Formula & Space group & Theory & Cell volume per atom [Å3/atom] \\
\hline
Cm2Au2In & P4/mbm & DFT-r2SCAN & 24.6 \\